orthorhombic Ir3Zr2HfSb3 (Imm2, no. 44) by DFT-r2SCAN -> V/N 21.0 Å³/atom
monoclinic Sn2InCsS6 (C2/m, no. 12) by DFT-PBE -> V/N 32.0 Å³/atom